Q: What does DFT (LDA) give for a (130) slab of YGe3 (Cmcm)?
A: The vacuum work function is 4.22 eV.

Task: estimate the DFT (r2SCAN) result for a (20-21) slab of Ru3B2 (P63/mmc).
Answer: vacuum work function 4.89 eV

Task: estimate the DFT (r2SCAN) result for a (12-2) slab of MnRhPdGa (P21/m).
Answer: vacuum work function 4.70 eV

Q: What does r²SCAN+rVV10 give for a (010) slab of TaNi5PoSe (Cmcm) (no spin)?
A: The vacuum work function is 4.06 eV.

Task: estimate the DFT (r2SCAN) result for the (0001) surface of Ta12Nb3In3N7 (P-31m).
Answer: vacuum work function 3.99 eV

Q: What does DFT (r2SCAN) give for a (131) slab of Th5Be4Ga2Ge2Si3 (Cmcm)?
A: The vacuum work function is 3.57 eV.

Task: estimate the DFT (r2SCAN) result for a (010) slab of Ti3Ge (Cmcm).
Answer: vacuum work function 3.86 eV

Task: estimate the DFT (r2SCAN) result for a (10-11) slab of ε-Fe2N-type vanadium hemicarbide.
Answer: vacuum work function 3.17 eV

Q: What does DFT (r2SCAN) give for the (001) surface of Sc4TaC4 (C2/m)?
A: The vacuum work function is 2.80 eV.

Task: estimate the DFT (r2SCAN) result for a (100) slab of RuTaO4 (I41md).
Answer: vacuum work function 5.43 eV

Task: estimate the DFT (r2SCAN) result for a (001) slab of Fe3Al2Si3 (P-4n2).
Answer: vacuum work function 4.58 eV

Q: What does DFT (r2SCAN) give for a (0001) slab of CaCoSi2 (R-3m) (another cut)?
A: The vacuum work function is 2.71 eV.